compound  space group  system  theory  remark  result  measured
Nb2CN (010)  C2/m  film 7.9 angstroms in thickness  DFT (PBE)  -  mean distance to the nearest neighbour 2.115 Å; distance between the film's outermost nuclei 6.417 Å; shortest distance between two atoms 2.071 Å  -
Fe  -  (001) slab, thickness ~13 Å, Mo replacing the outermost Fe atoms  DFT (PBE)  -  density of states within about 0.2 eV of the Fermi level 1.007 states/eV per atom; spin polarisation near the Fermi level 19.89 %; largest spin moment on one atom 2.413 μB  -
Ni2SeTe  R3m  nanosheet, 4 layers thick  optB88-vdW  doubtful  work function 4.97 eV  -
BaLaGaO4  I4mm  (100) surface, 4.0 Å film  optB88-vdW  -  ionization energy 4.26 eV  -
GaAl3P4  P-43m  -  GW (G0W0@PBE)  -  theoretical band gap 2.23 eV  -
NbC (110)  F-43m  film 13.7 angstroms in thickness  revPBE  -  work function 3.76 eV  NbC (Fm-3m): work function 3.8 eV
InSc2N3  I4/mmm  neutral interstitial O atom (O_i), 30-atom cell, μi = μi(pure element)  DFT (PBE)  -  defect formation energy 0.78 eV  -
Al10MoW  P312  Hg-for-Al substitution (Hg_Al) (site 4 of 5), sublattice concentration 1/30  DFT (PBEsol)  -  lattice constant a 4.905 Å; lattice constant c 8.836 Å; mean distance from the doped site to its 12 nearest neighbours 2.823 Å; change in volume per atom 1.169 %  -